Simulation summary

Crystal; Symmetry; System; Method; Remark; Result
hexagonal SiC; P63mc, No. 186; P substituting for Si at the 90° Si-core basal Shockley partial, 4H polytype, Burgers vector 1/3⟨1-100⟩, line along ⟨11-20⟩, glide plane (0001), core structure: glide set, with the double-period reconstruction, one defect per 12.3 Å of line; r2SCAN; this method missed its lab check in Si; "E_b to the dislocation (E_b > 0 attractive), E_F − E_VBM = 0.48 eV 0.75 eV; E_b to the dislocation (E_b > 0 attractive), E_F − E_VBM = 2.4 eV 0.83 eV"
gas-phase reaction ZrF3 → ZrF2 + F; -; -; ωB97M-V//PBE0-D3(BJ); "not checked against measurements; a ground state's spin is unsure"; "bond dissociation enthalpy at 298 K 673.9 kJ mol⁻¹; G(products) − G(reactants) at 298 K and 1 bar 633 kJ mol⁻¹; G(products) − G(reactants) at 500 K and 1 bar 605 kJ mol⁻¹; G(products) − G(reactants) at 700 K and 1 bar 577 kJ mol⁻¹"
pristine α-Al2O3(0001); -; C atom (bonded to H and 2 C) of intact adsorbed thiophene, adsorption density 0.73 nm⁻²; PBEsol ΔSCF on r2SCAN+rVV10 geometries; not checked against measurements; core-level C 1s binding-energy shift (relative to C bonded to H and 2 C in gaseous thiophene) 0.06 eV
organosilicate glass (SiCOH) with CH3/Si = 2/3 (Si27C18O45H54 model); -; one HF molecule, bottleneck geometry for a single cell: centre to nearest atom of the empty glass 1.94 Å, shortest guest–glass separation H···O 2.08 Å; r2SCAN+rVV10; "the glass is a bond-switching model; one of the path's saddles is unconfirmed, so the barrier may be too low; a lower path may be missing"; "hop length 2.5 Å; largest net atomic displacement in the glass network on barrier crossing 0.6 Å; E_TS − E(shallower site) for that single hop at coarser settings 0.20 eV; single-jump E_a from the more stable side (coarser settings) 0.25 eV"